DFT results

With DD-PBE0 on HSE06 geometries, we obtain for Y on La's site next to a vacancy of O in hexagonal La2O3 [P-3m1] (charge +1, spin 1/2, on the O site with 6 La at a mean 2.73 Å, about Cs symmetry, nucleus: La with 6 O at 2.30 to 2.70 Å, 4.11 Å from the atom with the most spin) (remark: the isotropic part lacks core polarization) an isotropic ¹³⁹La hyperfine coupling a of 123 MHz and an axial ¹³⁹La hyperfine coupling b (A∥ = a + 2b) of 21.0 MHz.